C₅H₆N₁₀O (P-1) by r2SCAN+rVV10 → electron effective mass for density of states calculations 11 m_e, effective density of states in the conduction band at 300 K 9.6e+20 cm⁻³, energy separation to the next conduction band 0.21 eV, m*_DOS,h 22 m_e, effective DOS Nv (T = 300 K) 2.6e+21 cm⁻³, valence-band separation Ev1 − Ev2 0.05 eV
Nb6Ni16Si7 (Fm-3m) by DFT-r2SCAN → volume 12 Å^3/atom
bismuth titanate (Cc) by DFT-r2SCAN → elastic constant C11 117 GPa, elastic constant C12 72.4 GPa, elastic constant C13 50.7 GPa, elastic constant C22 206 GPa, elastic constant C23 16.7 GPa, elastic constant C33 156 GPa
Ca₂La₃YTe₆ (C2/m) by r2SCAN+rVV10 → mean Ca Bader volume 14.5 Å^3, mean La Bader volume 25.0 Å^3, mean Y Bader volume 17.5 Å^3, mean Te Bader volume 44.0 Å^3